SnGeSi2O8 (space group P1, No. 1)
functional: r²SCAN
energy of mixing ΔE_mix (reference states: GeSiO4 and SnSiO4, both in space group Cc): 4.957 meV atom⁻¹